First-principles data

r2SCAN+SOC gives MgPtCuIn (F4̄3m) a V/N of 16.2 Å3/atom. DFT-PBEsol predicts that the (001) surface plane of HfIn₂ (I4₁/amd) (d_slab = 13.4 Å) has a γ_surf of 1.30 J m⁻². DFT-PBEsol predicts that the (100) surface plane of Zr₂Te (C2/m) (d_slab = 22.8 Å) has a DOS within ~0.2 eV of EF of 0.951 states/eV per atom. DFT-HSE06 gives the (110) surface of RbCuC2 (P4/mmm) (6.3 Å film) a VBM depth below vacuum of 5.29 eV. TM predicts that the (001) surface of YScO3 (Pnma) (10.8 Å film) (remark: doubtful: it includes the strain energy of another functional's geometry) has a γ_surf of 1.63 J m⁻². DFT-HSE06 predicts that substitutional Pd on the Si site (site 1 of 2) in keatite (SiO₂) (site fraction 1/12) has a lattice parameter a of 7.386 angstrom, a c-axis lattice parameter of 9.122 angstrom, a ⟨dNN⟩ (dopant site, 4-fold coordination) of 1.901 angstrom and a change in cell volume per atom of -3.018 %. DFT-PBEsol predicts that substitutional Eu on the Ba site in BaPtGaSn₂ (I4mm) (site fraction 1/5) has a substitution energy E_sub of 0.19 eV. DFT-HSE06 gives substitutional Fe on the Ni site (site 2 of 7) in PdNi₇Ge₄ (Pm) (site fraction 1/14) a substitution energy E_sub of 2.08 eV. DFT-r2SCAN predicts that a (110)-oriented film of Sc₂RuIr (≈9-Å-thick layer) has a WF of 4.16 eV. DFT-PBEsol predicts that the (100) surface plane of Ag₂CuPS₄ (I4̄) (d_slab = 13.8 Å) has a VBM depth below vacuum of 5.68 eV. r2SCAN+D3(BJ) predicts that a two-dimensional (2D) nanosheet of HfTaS₂Se₂ (Cm) (2-layer-thick film) has a WF of 5.32 eV. EV93 gives a neutral Pd vacancy in BaSrPdAl (R3m) (28 atoms/cell) a DOS within ~0.4 eV of EF of 0.940 states/eV per atom. DFT (LDA) predicts that the (100) surface plane of Zn₆S₅Te (C2) (d_slab = 17.4 Å) (remark: doubtful: it includes the strain energy of another functional's geometry) has a γ_surf of 0.59 J m⁻². DFT-PBEsol predicts that a neutral C vacancy (site 3 of 3) in Si₆C₅Ge (P4̄m2) (48 atoms/cell) (remark: doubtful: the cell's symmetry or starting geometry may have kept it from a lower structure) has a DOS within ~0.4 eV of EF of 0.181 states/eV per atom. DFT-r2SCAN predicts that La2Ir3RhSi4 (P-4m2) has a DOS within ~0.4 eV of EF of 0.387 states/eV per atom. EV93 predicts that V₂O₃ (C2/m) has a DOS within ~0.2 eV of EF of 0.637 states/eV per atom.